DFT results

isolated neutral F–Al atom pair, lowest electronic state found, head-on collision, by centre-of-mass energy by scalar-relativistic PBE0 (remark: not checked against measurements) -> distance of closest approach at 1000 eV 0.3225 Å, distance of closest approach at 3000 eV 0.1917 Å
isolated neutral V–Cd atom pair, lowest electronic state found, head-on collision, by centre-of-mass energy by scalar-relativistic MP2 (remark: not checked against measurements) -> distance of closest approach at 1 eV 2.175 Å, distance of closest approach at 3 eV 1.967 Å, distance of closest approach at 10 eV 1.668 Å, distance of closest approach at 30 eV 1.380 Å, distance of closest approach at 100 eV 1.077 Å, distance of closest approach at 300 eV 0.827 Å
isolated neutral N–Ba atom pair, lowest electronic state found, head-on collision, by centre-of-mass energy by scalar-relativistic MP2 (remark: not checked against measurements) -> distance of closest approach at 1000 eV 0.4604 Å
isolated neutral Ar–Pt atom pair, lowest electronic state found, head-on collision, by centre-of-mass energy by scalar-relativistic PBE0 (remark: not checked against measurements) -> distance of closest approach at 300 eV 0.846 Å, distance of closest approach at 1000 eV 0.614 Å, distance of closest approach at 3000 eV 0.4325 Å
an isolated pair of neutral V and Ru atoms, lowest electronic state found, head-on collision, by centre-of-mass energy by scalar-relativistic PBE0 (remark: not checked against measurements) -> distance of closest approach at 1 eV 1.509 Å, distance of closest approach at 3 eV 1.459 Å, distance of closest approach at 10 eV 1.353 Å, distance of closest approach at 30 eV 1.203 Å, distance of closest approach at 100 eV 0.993 Å, distance of closest approach at 300 eV 0.795 Å
isolated neutral B–F atom pair, lowest electronic state found, head-on collision, by centre-of-mass energy by scalar-relativistic MP2 (remark: not checked against measurements) -> distance of closest approach at 1 eV 0.893 Å, distance of closest approach at 3 eV 0.869 Å, distance of closest approach at 10 eV 0.807 Å, distance of closest approach at 30 eV 0.704 Å, distance of closest approach at 100 eV 0.548 Å, distance of closest approach at 300 eV 0.3758 Å
isolated neutral K–Os atom pair, lowest electronic state found, head-on collision, by centre-of-mass energy by scalar-relativistic CCSD(T) (remark: not checked against measurements; lacks spin-orbit coupling, which matters here) -> distance of closest approach at 1 eV 2.085 Å, distance of closest approach at 3 eV 1.874 Å, distance of closest approach at 10 eV 1.596 Å, distance of closest approach at 30 eV 1.353 Å, distance of closest approach at 100 eV 1.076 Å
isolated neutral Li–Kr atom pair, lowest electronic state found, head-on collision, by centre-of-mass energy by scalar-relativistic Hartree-Fock (remark: not checked against measurements) -> distance of closest approach at 1000 eV 0.2917 Å, distance of closest approach at 3000 eV 0.1702 Å
isolated neutral Be–Tl atom pair, lowest electronic state found, head-on collision, by centre-of-mass energy by scalar-relativistic CCSD(T) (remark: not checked against measurements) -> distance of closest approach at 1000 eV 0.4038 Å
isolated neutral Sc–Ru atom pair, lowest electronic state found, head-on collision, by centre-of-mass energy by scalar-relativistic Hartree-Fock (remark: not checked against measurements) -> distance of closest approach at 3 eV 1.780 Å, distance of closest approach at 10 eV 1.480 Å, distance of closest approach at 30 eV 1.260 Å, distance of closest approach at 100 eV 1.015 Å, distance of closest approach at 300 eV 0.803 Å, distance of closest approach at 1000 eV 0.584 Å
isolated neutral Co–Rb atom pair, lowest electronic state found, head-on collision, by centre-of-mass energy by scalar-relativistic PBE0 (remark: not checked against measurements) -> distance of closest approach at 1000 eV 0.582 Å, distance of closest approach at 3000 eV 0.4037 Å
isolated neutral Cr–Ta atom pair, lowest electronic state found, head-on collision, by centre-of-mass energy by scalar-relativistic ωB97M-V (remark: not checked against measurements; lacks spin-orbit coupling, which matters here) -> distance of closest approach at 1 eV 1.712 Å, distance of closest approach at 3 eV 1.601 Å, distance of closest approach at 10 eV 1.425 Å, distance of closest approach at 30 eV 1.250 Å, distance of closest approach at 100 eV 1.034 Å
isolated neutral Ni–Pd atom pair, lowest electronic state found, head-on collision, by centre-of-mass energy by scalar-relativistic ωB97M-V (remark: not checked against measurements) -> distance of closest approach at 1000 eV 0.607 Å, distance of closest approach at 3000 eV 0.4355 Å
isolated neutral V–Hf atom pair, lowest electronic state found, head-on collision, by centre-of-mass energy by scalar-relativistic CCSD(T) (remark: not checked against measurements; lacks spin-orbit coupling, which matters here; less sure, as one determinant describes the pair poorly) -> distance of closest approach at 1 eV 1.691 Å, distance of closest approach at 3 eV 1.610 Å, distance of closest approach at 10 eV 1.461 Å
isolated neutral Cd–Sb atom pair, lowest electronic state found, head-on collision, by centre-of-mass energy by scalar-relativistic r²SCAN (remark: not checked against measurements) -> distance of closest approach at 1000 eV 0.724 Å, distance of closest approach at 3000 eV 0.524 Å
an isolated pair of neutral Cu and Pd atoms, lowest electronic state found, head-on collision, by centre-of-mass energy by scalar-relativistic r²SCAN (remark: not checked against measurements) -> distance of closest approach at 1 eV 1.768 Å, distance of closest approach at 3 eV 1.680 Å, distance of closest approach at 10 eV 1.514 Å, distance of closest approach at 30 eV 1.312 Å, distance of closest approach at 100 eV 1.061 Å, distance of closest approach at 300 eV 0.830 Å